DFT (r2SCAN) run on GaNbWO6 (P2_1/c) finished: E_form = -2.35 eV per atom
DFT (r2SCAN) run on Na2OsVO6 (C2/m), (20-1) surface finished: surface energy σ = 0.96 J/m2
DFT (r2SCAN) run on Sr2ZrSe4 (Cmmm) finished: calculated smallest direct gap = 1.54 eV
the learned potential PET-MAD, at its own relaxed structure and not DFT's run on Cu2GaTaSe4 (P1) finished: MLIP-relaxed volume = 26.10 A^3/atom, E_f (MLIP energies, MLIP-relaxed geometries) = -0.499 eV per atom, formation energy with respect to competing phases, with relaxations and energies from the same ML interatomic potential = 146 meV/atom
r2SCAN+U run on SrHoCuFeO5 (P4mm), (102) surface finished: surface energy σ = 1.10 J/m2
rev-vdW-DF2 run on Zr2NI2 (P-3m1) finished: E_form = -1.22 eV per atom
DFT (r2SCAN) run on BiCu3Fe4O12 (Im-3) finished: volume per atom = 9.8 A^3/atom
r2SCAN+rVV10 run on Au2CSe (P1) finished: volume per atom = 18.2 A^3/atom